First-principles data

α-cristobalite SiO2(101) with 4.9 single silanols per nm², etch step (*O)3SiF + HF(g) → (*O)2SiF2 + *OH (HF breaking the Si-O back bond; biaxially strained by +4%), 1.76 nm² cell by transition-state theory on RPBE//r2SCAN+rVV10 (remark: r2SCAN+rVV10 missed its lab check on barriers; a higher saddle may lie on the way) => common logarithm of the rate in s⁻¹ per empty site for crossing the barrier from the gas at 1 Torr and 250 °C -8.6, common logarithm of the rate in s⁻¹ per empty site for crossing the barrier from the gas at 1 Torr and 600 °C -4.1, log10 of the rate constant in s⁻¹ for reaction from the adsorbed state at 25 °C -13.1, log10 of the rate constant in s⁻¹ for reaction from the adsorbed state at 250 °C -2.1, log10 of the rate constant in s⁻¹ for reaction from the adsorbed state at 600 °C 3.8
Si(100)-(2×1), with one I on each dimer atom, etch step (*Si)2(*SiI)SiI + MeOH(g) → (*Si)2(*SiI)Si(OCH3) + HI(g) (MeOH replacing I), 1.18 nm² cell by transition-state theory on RPBE//r2SCAN+rVV10 (remark: r2SCAN+rVV10 missed its lab check on barriers; includes the strain of a crowded layer) => common logarithm of the rate in s⁻¹ per empty site for crossing the barrier from the gas at 1 Torr and 25 °C -41.8, common logarithm of the rate in s⁻¹ per empty site for crossing the barrier from the gas at 1 Torr and 250 °C -23.7, common logarithm of the rate in s⁻¹ per empty site for crossing the barrier from the gas at 1 Torr and 600 °C -13.9
Ge(001)-(2×1)-H surface, reaction CH3(g) + H* → CH4(g) (abstraction by a radical) at a surface Ge atom, surface cell area 2.56 nm² by transition-state theory on rev-vdW-DF2//r2SCAN+rVV10 (remark: r2SCAN+rVV10 missed its lab check on barriers) => lg(r/s⁻¹) per free surface site, gas → TS, 1 Torr, 300 °C 4.9, lg(r/s⁻¹) per free surface site, gas → TS, 1 Torr, 400 °C 4.8, lg(r/s⁻¹) per free surface site, gas → TS, 1 Torr, 500 °C 4.7
β-Si3N4(0001) with 6.0 NH2 and 6.0 NH per nm², reaction N-SiH2Me* + NH3 → N-SiHMe(NH2)* + H2 (co-reactant's ligand exchange; following N-H* + SiH3Me → N-SiH2Me* + H2; the grafted Si is bonded to one NH of the surface), 1.50 nm² cell by transition-state theory on rev-vdW-DF2//r2SCAN+rVV10 (remark: r2SCAN+rVV10 missed its lab check on barriers) => log_10 r for barrier crossing from the gas phase (r in s⁻¹ per unoccupied site, p = 1 Torr, T = 100 °C) -15.6, log_10 r for barrier crossing from the gas phase (r in s⁻¹ per unoccupied site, p = 1 Torr, T = 200 °C) -12.0, log_10 r for barrier crossing from the gas phase (r in s⁻¹ per unoccupied site, p = 1 Torr, T = 300 °C) -9.7, log_10 r for barrier crossing from the gas phase (r in s⁻¹ per unoccupied site, p = 1 Torr, T = 400 °C) -8.0, log10 of the rate constant (s⁻¹) for reaction from the adsorbed state at 100 °C -8.1, log10 of the rate constant (s⁻¹) for reaction from the adsorbed state at 200 °C -4.0